the gas-phase ligand exchange PtH2(CH3)Cp + SiH4 → PtH3Cp + SiH3CH3 by ωB97X-D3(BJ) → Pt–C bond distance (reacting bond, first reactant) 2.06 angstrom, Pt-C Mayer BO (reacting bond, reactant 1) 0.91, Hirshfeld stockholder charge of the first reactant's platinum atom 0.34 e, Si–H interatomic distance for the bond undergoing reaction in the second reactant 1.48 angstrom, MBO(Si–H) for the reacting bond in the second reactant 0.96, net atomic charge of Si in the second reactant from Hirshfeld analysis 0.29 e